Calculated properties

We ran r2SCAN on Hf6Co5 (space group Immm) and found that its net magnetization is 0.3 Bohr magnetons per atom.
When V2MoCr3 (space group Cmmm) is calculated with r2SCAN, the net magnetization is 0.2 Bohr magnetons per atom.
When BaMnGa3 (space group Pm-3m) is calculated with r2SCAN, the net magnetization is 0.0 Bohr magnetons per atom.
We ran r2SCAN on Hf2Mn5B4 (space group Fmmm) and found that its net magnetization is 0.0 Bohr magnetons per atom.